rev-vdW-DF2//r2SCAN+rVV10 gives the ligand transfer F* + AlCl(CH3)2 → Cl* + AlF(CH3)2, which hands Cl to a top In atom (originally bonded to 6 F; already with 1 Cl in place of as many F) on (011̄2) facet of InF₃ (A = 1.17 nm² per surface cell) (remark: not checked against measurements; other bonds change too) a ΔE_reaction, most strongly bound state found to noninteracting products of 2.09 eV.